Compound, Symmetry, Functional, Enthalpy of mixing ΔH_mix from the Pmmm end members Ti3Co8Al and Nb3Co8Al [meV per atom]
Al2Co16Nb5Ti, Fmmm, r²SCAN, 25.60